CdHgZn$_{2}$Sn$_{4}$Sb$_{8}$ in No. 5 / MACE-MPA-0 (machine-learned potential) / polycrystalline transverse sound velocity: 1.377 km s⁻¹ / θ$_{D}$ from the mean sound velocity: 142.6 K
Sc2ZrNiAu2Al3 in Amm2, (010) surface, 6.2 Å film / DFT-PBEsol / mean density of states in a window of roughly ±0.2 eV centred on E$_{F}$: 0.989 states/eV per atom